Calculated properties

At the DD-PBE0 on HSE06 geometries level, H at an interstitial site complexed with a Si vacancy in 4H-SiC (4H polytype, charge 0, spin 3/2, on the hexagonal site of Si, about C3v symmetry, nucleus: Si with 4 C at 1.85 to 1.89 Å, 1.85 Å from the atom with the most spin, mean of 3 alike) (remark: a state with opposed spins is lower; not HSE06's ground state) shows a ∫(ρ↑ − ρ↓) dV over the atom's Voronoi cell of 0.010 electrons.

At the HSE06 level, a Si vacancy complexed with a substitutional Al atom in Si (charge -1, spin 1, about D3d symmetry, nucleus: Si with 4 Si at 2.36 to 2.39 Å, 4.0 Å from the atom with the most spin, mean of 6 alike) (remark: the ground state is unsure) shows a ∫(ρ↑ − ρ↓) dV over the atom's Voronoi cell of 0.012 electrons, a s-projected spin magnetization within the atom's PAW sphere of 0.001 electrons and a p-orbital spin population in the atom's PAW sphere of 0.005 electrons.

According to PBEsol on HSE06 geometries, a substitutional Mo impurity at the Hf site in m-HfO₂ (charge -3, spin 1/2, about C1 symmetry, nucleus: Mo with 5 O at 2.04 to 2.27 Å and 1 Hf at 2.74 Å, part of the defect and with the most spin) (remark: this charge is never the stable one) has a ∫(ρ↑ − ρ↓) dV over the atom's Voronoi cell of 0.864 electrons.

At the DD-PBE0 on HSE06 geometries level, a substitutional Sn impurity at the Si site complexed with a substitutional C impurity at the O site in alpha-quartz SiO₂ (#154) (charge -1, spin 1/2, about C1 symmetry, nucleus: Si with 3 O at 1.62 to 1.65 Å and 1 C at 1.78 Å, 1.78 Å from the atom with the most spin) shows a ∫(ρ↑ − ρ↓) dV over the atom's Voronoi cell of 0.038 electrons.